First-principles data

amorphous indium zinc oxide with an atomic In:Zn ratio of 1:2, Zn atom (bonded to 5 O; 3.62 Å from the defect) at an O vacancy holding two H (charge 0; as two H on metals; the missing O was bonded to 2 In and 2 Zn; nearest metals Zn at 1.9 Å, In at 2.1 Å, In at 2.2 Å, Zn at 3.0 Å and Zn at 3.3 Å); DFT-r2SCAN (remark: such values missed their lab check; a learned potential made the glass); C_Q(⁶⁷Zn) 21.4 MHz; η$_Q$ 0.48
amorphous In-Ga-Zn-O (In:Ga:Zn = 5:1:3), Zn atom (bonded to 5 O; to 4 O without the defect; 1.55 Å from the defect) at an O vacancy holding one H (charge +1; as H on metal; the missing O was bonded to 3 In and 1 Zn; nearest metals Zn at 1.6 Å, In at 2.1 Å, In at 2.6 Å, Zn at 3.0 Å and In at 3.0 Å); HSE06 on r2SCAN geometries (remark: such values missed their lab check; a learned potential made the glass; the sign means little, as η is near 1); C_Q(⁶⁷Zn) -6.9 MHz
a-InGaZnO$_4$ (cooling rate 3 K/ps), Zn atom (neighbours O at 2.02, 2.06, 2.07 and 2.12 Å; H at 1.72 Å; nearest metal Zn at 2.82 Å; 1.72 Å from the defect) at an O vacancy holding one H (charge +1; as H on metal; the missing O was bonded to 2 Ga and 1 Zn; nearest metals Ga at 1.8 Å, Ga at 2.0 Å, Zn at 2.7 Å, Zn at 2.9 Å and Zn at 3.2 Å); HSE06 on r2SCAN geometries (remark: such values missed their lab check; a learned potential made the glass); C_Q(⁶⁷Zn) 17.7 MHz; η$_Q$ 0.25
amorphous In-Zn oxide (In:Zn = 1:1), Zn atom (bonded to 4 O; 3.86 Å from the defect) at interstitial H (charge -1; as H on metal; nearest metals In at 1.8 Å, Zn at 2.3 Å, Zn at 2.6 Å, Zn at 2.7 Å and In at 3.2 Å); LAK on r2SCAN geometries (remark: such values missed their lab check; a learned potential made the glass; usually not the lowest form at this charge); C_Q(⁶⁷Zn) 39.4 MHz
amorphous In-Ga-Zn oxide (In:Ga:Zn = 1:3:6), Zn atom (bonded to 4 O; 3.61 Å from the defect) at an O vacancy (charge 0; the missing O was bonded to 1 Ga and 3 Zn; nearest metals Zn at 1.5 Å, Zn at 1.6 Å, Zn at 1.9 Å, Ga at 2.6 Å and Zn at 3.1 Å); LAK on r2SCAN geometries (remark: such values missed their lab check; a learned potential made the glass; includes a lasting rearrangement of the glass); C_Q(⁶⁷Zn) 29.5 MHz
amorphous In-Ga-Zn-O (In:Ga:Zn = 2:1:2), Zn atom (bonded to 4 O; 3.51 Å from the defect) at an O vacancy holding one H (charge +1; as H on metal; the missing O was bonded to 1 In, 1 Ga and 1 Zn; nearest metals Ga at 1.6 Å, Zn at 2.0 Å, In at 2.4 Å, Zn at 3.5 Å and Zn at 3.7 Å); DFT-r2SCAN (remark: such values missed their lab check; a learned potential made the glass; the sign means little, as η is near 1); C_Q(⁶⁷Zn) 15.7 MHz; η$_Q$ 0.95
amorphous In-Ga-Zn oxide (In:Ga:Zn = 4:1:1), Zn atom (bonded to 4 O; 3.04 Å from the defect) at an O vacancy (charge +2; the missing O was bonded to 3 In and 1 Ga; nearest metals In at 2.2 Å, Ga at 2.2 Å, In at 2.4 Å, In at 2.7 Å and Zn at 3.0 Å); DFT-r2SCAN (remark: such values missed their lab check; a learned potential made the glass; includes a lasting rearrangement of the glass); C_Q(⁶⁷Zn) 26.2 MHz; η$_Q$ 0.89
amorphous In-Ga-Zn-O (In:Ga:Zn = 1:3:2), Zn atom (bonded to 4 O; to 5 O without the defect; 2.65 Å from the defect) at interstitial H (charge +1; as a hydroxyl; nearest metals Zn at 2.4 Å, Zn at 2.5 Å, Ga at 2.6 Å, Zn at 2.7 Å and In at 2.7 Å); HSE06 on r2SCAN geometries (remark: such values missed their lab check; a learned potential made the glass; the sign means little, as η is near 1); C_Q(⁶⁷Zn) 22.3 MHz
amorphous In-Ga-Zn-O (In:Ga:Zn = 1:1:4), Zn atom (bonded to 4 O at 1.89 to 2.42 Å), defect-free, quenched sample 4; LAK on r2SCAN geometries (remark: such values missed their lab check; a learned potential made the glass); C_Q(⁶⁷Zn) 42.6 MHz
amorphous In-Ga-Zn-O (In:Ga:Zn = 1:2:1), Zn atom (bonded to 4 O at 1.93 to 2.03 Å), defect-free, quenched sample 3; LAK on r2SCAN geometries (remark: such values missed their lab check; a learned potential made the glass); C_Q(⁶⁷Zn) 18.6 MHz
amorphous indium zinc oxide with an atomic In:Zn ratio of 1:5, Zn atom (bonded to 4 O; 3.23 Å from the defect) at an O vacancy holding one H (charge -1; as H on metal; the missing O was bonded to 4 Zn; nearest metals Zn at 1.8 Å, Zn at 1.9 Å, Zn at 2.4 Å, Zn at 2.6 Å and Zn at 3.2 Å); HSE06 on r2SCAN geometries (remark: such values missed their lab check; a learned potential made the glass; it may ionize in a larger cell; metals trap two of the electrons, and in HSE06 such forms are almost never as stable as charge +1); C_Q(⁶⁷Zn) 20.6 MHz
amorphous indium zinc oxide with an atomic In:Zn ratio of 2:1, Zn atom (bonded to 4 O; 3.73 Å from the defect) at an O vacancy holding one H (charge -1; as H on metal; the missing O was bonded to 3 In; nearest metals In at 2.0 Å, In at 2.0 Å, In at 2.2 Å, In at 3.3 Å and In at 3.8 Å); HSE06 on r2SCAN geometries (remark: such values missed their lab check; a learned potential made the glass; the structure isn't a minimum in HSE06; it may ionize in a larger cell; metals trap two of the electrons, and in HSE06 such forms are almost never as stable as charge +1; includes a lasting rearrangement of the glass); C_Q(⁶⁷Zn) 28.1 MHz
amorphous In-Ga-Zn-O (In:Ga:Zn = 4:2:3), Zn atom (bonded to 4 O at 1.92 to 2.11 Å), defect-free, quenched sample 6; r2SCAN with semicore states (remark: such values missed their lab check; a learned potential made the glass); C_Q(⁶⁷Zn) 53.8 MHz
amorphous indium zinc oxide with an atomic In:Zn ratio of 1:3, Zn atom (bonded to 4 O; 3.79 Å from the defect) at interstitial H (charge -1; as a hydroxyl; nearest metals Zn at 2.2 Å, Zn at 2.3 Å, In at 2.5 Å, In at 2.6 Å and In at 2.6 Å); LAK on r2SCAN geometries (remark: such values missed their lab check; a learned potential made the glass; it may ionize in a larger cell; metals trap two of the electrons, and in HSE06 such forms are almost never as stable as charge +1; includes a lasting rearrangement of the glass); C_Q(⁶⁷Zn) 22.6 MHz
amorphous In-Ga-Zn-O (In:Ga:Zn = 2:2:1), Zn atom (bonded to 4 O; 3.26 Å from the defect) at interstitial H (charge -1; as a hydroxyl; nearest metals Zn at 2.4 Å, In at 2.7 Å, In at 2.8 Å, Ga at 2.9 Å and In at 3.1 Å); LAK on r2SCAN geometries (remark: such values missed their lab check; a learned potential made the glass; metals trap two of the electrons, and in HSE06 such forms are almost never as stable as charge +1; the sign means little, as η is near 1); C_Q(⁶⁷Zn) 16.1 MHz
amorphous Ga-Zn oxide (Ga:Zn = 2:1), Zn atom (neighbours O at 1.93, 1.99 and 2.09 Å; H at 1.72 Å; nearest metal Zn at 2.71 Å; 1.72 Å from the defect) at interstitial H (charge -1; as H on metal; nearest metals Zn at 1.7 Å, Zn at 1.8 Å, Zn at 1.9 Å, Ga at 3.1 Å and Ga at 3.5 Å); HSE06 on r2SCAN geometries (remark: such values missed their lab check; a learned potential made the glass; usually not the lowest form at this charge; includes a lasting rearrangement of the glass); C_Q(⁶⁷Zn) -16.3 MHz; η$_Q$ 0.61